Computed values

The (100) surface of Zr3TiN4 (space group I4/mmm) (6.7 Å film) was studied in HSE06, where its calculated band gap Eg equals 0.0 eV.
Within SCAN+rVV10, the rhombohedral NiRuTa2Si2(11-20) surface (space group R3m, No. 160) (4.1 Å thin film) is found to have an EA of 4.3 eV.
the tetragonal NbSe4(100) surface (space group P4/mcc, No. 124) (17.6 Å thin film) was studied in HSE06, where its N(E) within ~0.2 eV of EF equals 0.181 states/eV per atom.
hexagonal W3NbS6Se2 (space group P-6m2, No. 187) was studied in GFN1-xTB (tight binding), where its N(E) within ~0.4 eV of EF equals 0.339 states/eV per atom.
Within r2SCAN, a neutral vacancy on the indium sublattice (V_In) (site 2 of 2) in monoclinic Al3In2BAs6 (space group Cm, No. 8) (calculated in a cell of 36 atoms) is found to have a mean outward displacement of first-shell atoms from the defect site of -0.296 Å and a largest displacement magnitude among host-lattice atoms of 0.448 Å.
the monoclinic Ni4Pd(001) surface (space group C2/m, No. 12) (5.3 Å thin film) was studied in PBEsol, where its magnetic moment per atom equals 0.6 μB/atom.
rhombohedral BiLi2RbCl6 (space group R-3, No. 148) was studied in MACE-MPA-0 (machine-learned potential), where its GH equals 6.72 GPa, its modulus of elasticity (Hill average) equals 17.41 GPa, its elastic stiffness constant C11 equals 29.33 GPa, its elastic stiffness constant C12 equals 10.30 GPa, its elastic stiffness constant C13 equals 7.63 GPa and its elastic stiffness constant C33 equals 20.14 GPa.
A cadmium-on-gallium substitution (Cd_Ga) (site 1 of 3) in orthorhombic Ga3In3As2Sb4 (space group Pmm2, No. 25) (site fraction 1/6) was studied in PBEsol, where its energy of substitution equals 0.6 eV.
Within HSE12s, the rhombohedral NiB4(11-20) surface (space group R-3m, No. 166) (5.8 Å thin film) is found to have a calculated band gap Eg of 0.0 eV.
A carbon-on-nitrogen substitution (C_N) (site 2 of 2) in triclinic Ga7N2P2As3 (space group P1, No. 1) (site fraction 1/4) was studied in r2SCAN, where its calculated largest Eg near the Fermi energy equals 0.543 eV and its calculated ε(lowest unoccupied) − ε(highest occupied) equals 0.000 eV.
Within r²SCAN+rVV10, a two-dimensional crystal of orthorhombic InScS3 (space group Cmc21, No. 36) (number of layers: 1) is found to have an ionization energy of 6.9 eV.
LaAg2AlIn (space group P4/mmm) was studied in vdW-DF3-opt1, where its N(E) within ~0.4 eV of EF equals 0.628 states/eV per atom.